Calculated properties

HSE06 hybrid DFT predicts that a Cr1 Rb1 Se2(11-20) slab (space group R3m) (d_slab = 5.7 Å) (remark: doubtful: the cell's symmetry or starting geometry may have kept it from a lower structure) has a magnetic moment of 0.58 μB per atom.

DFT (PBEsol) predicts that the (001) surface of MgV4S8 (space group F-43m) (9.7 Å film) has a magnetic moment of 0.44 μB per atom.

HSE06 hybrid DFT gives a sheet of Cl2 Co2 O3 Te1 (space group P21/m) (1L) a magnetic moment of 0.75 μB per atom.

rVV10 gives VS2 (space group Cmcm) a magnetic moment of 0.28 μB per atom.